Simulation summary

Bi2CuSe3Cl (P21/m, monoclinic)
functional: HSE06
computed minimum vertical gap between the valence and conduction bands: 0.80 eV

beta-Si3N4 (P63/m), temperature: 300, grain: 1
functional: HSE06
lattice thermal conductivity along the c axis at room temperature (BTE, HSE06): 325.25 W m⁻¹ K⁻¹
lab value: thermal conductivity 180 W/(m K) (β, single crystal, along c, single grain within a sintered ceramic, thermoreflectance microscopy)

Zr2NiAs2 (P63/mmc, hexagonal)
functional: r2SCAN+rVV10
B_0: 151 GPa

chalcopyrite ZnSnP2 (I-42d)
functional: strained cells' levels (r2SCAN, without spin-orbit coupling)
deformation potential constant E_1 for electrons: 5.2 eV